Simulation summary

## cubic AsNaSr (F-43m)
DFT (PBEsol) results
lowest zone-center optical phonon frequency (negative if imaginary): 148.7 cm^-1
average electronic part of the relative permittivity: 6.550
mean κ_lat (T = 300 K): 3.217 W/mK
mean κ_lat of the monoisotopic crystal at T = 300 K: 3.221 W/mK
long-wavelength index of refraction (isotropic average): 2.559
linear birefringence (e-ray index minus o-ray index): 0.000

## Rb2K2BeAs2 (R-3m)
PET-MAD-S 1.6 (machine-learned potential) results
E_form: -0.55 eV/atom